First-principles data

crystal	symmetry	system	method	net moment [μB per atom]
VHfSe3Te	Pm	lattice fixed to that of HfTaSe3Te	r2SCAN+rVV10	0.22